DFT results

Compound  Symmetry  Case  Theory  Result
tetragonal Ni3Co3Fe2  P4mm, No. 99  -  GGA-PBEsol  V/N 10.6 Å³/atom
In2Al2N3Sb  P3m1  -3% biaxial strain in the (0001) plane  r2SCAN+D3(BJ)  density of states within about 0.2 eV of the Fermi energy 0.110 states/eV per atom; energy relative to the unstrained structure 29.13 meV per atom; average in-plane stress (tensile positive) -9.923 GPa